Simulation summary

Rb4OBr2 (#139), (100) surface, slab thickness = 10.8 Å by PBEsol+D3 -> ionization energy 1.98 eV
AlN (aluminum nitride) (#136), (110) surface, slab thickness = 13.1 Å by HSE12s -> ionization energy 6.57 eV; vs measured: AlN (P63mc): ionisation energy 9.5 eV (air-exposed epitaxial film, unchanged after sputter and anneal, synchrotron ARUPS)
SrMg2As2 (P-3m1), (10-11) surface, 13.5 Å film by DFT-PBEsol -> ionization energy 3.87 eV
BaZn2Bi2 (P-3m1), (10-11) surface, 7.2 Å film by DFT-PBEsol -> ionization energy 3.74 eV
Cd3SnSe4 (I-42m), (100) surface, 12.5 Å film by DFT-r2SCAN -> ionization energy 5.50 eV
Ba2SiO2S2 (#11), (010) surface, slab thickness = 9.1 Å by r²SCAN+D4 -> ionization energy 5.71 eV
Sr2ScSbO6, slab model of the (010) surface, approximately 11 Å thick by DFT-r2SCAN -> ionization energy 6.31 eV
Sn2Ge3Se2Te3 (#160), (11-20) surface, slab thickness = 8.3 Å by HISS -> ionization energy 5.15 eV
PbGe2Br6 (#12), nanosheet, thickness of 2 layers by DFT-HSE06 -> ionization energy 7.12 eV
W3MoS8 (#6), nanosheet, 1L by r²SCAN+rVV10 -> ionization energy 6.00 eV
Cd2ZnSe3 (#36), (110) surface, slab thickness = 8.2 Å by HSE12 -> ionization energy 6.63 eV
In2GaP2Sb (#119), (100) surface, slab thickness = 4.2 Å by DFT (LDA) -> ionization energy 4.71 eV
Ga3AlPSb3 (#156), (11-20) surface, slab thickness = 10.5 Å by DFT-HSE06 -> ionization energy 5.09 eV
LiInS2 (Pna21), (100) surface, 6.9 Å film by DFT-PBEsol -> ionization energy 6.00 eV
AgInSe2 (silver indium diselenide) (#33), (100) surface, slab thickness = 14.6 Å by HISS -> ionization energy 6.45 eV
YCuOSe (#129), (100) surface, slab thickness = 3.8 Å by DFT-PBEsol -> ionization energy 4.09 eV